{"compound": "Si6Ge5C", "space_group": "#1", "method": "DFT-PBE", "remark": "doubtful: it includes the strain energy of another functional's geometry", "mixing energy relative to SiGe and SiC in the Imm2 structure [meV atom⁻¹]": 88.60}
{"compound": "Si3GeC2", "space_group": "#8", "method": "PET-OMat-S (machine-learned potential)", "mixing energy relative to SiGe and SiC in the Imm2 structure [meV atom⁻¹]": 60.65}